Calculated properties

crystal & system & method & remark & (0/-1) charge transition level above the VBM of Al$_{0.25}$Ga$_{0.75}$N [eV] \\
\hline
O-vacancy defect near the interface between Al$_2$O$_3$ and Al$_{0.25}$Ga$_{0.75}$N(0001) & Al$_2$O$_3$/Al$_{0.25}$Ga$_{0.75}$N interface #2 (N-polar, (000$\bar{1}$)), 1.1 Å on the amorphous Al$_2$O$_3$ side, bonded to 3 Al & DFT (r2SCAN) & one site in one model; one charge is only metastable; the glass itself may hold the carrier; the defect moves or rebonds away from this site; the same calculation in HSE06 missed its lab check & 3.31 \\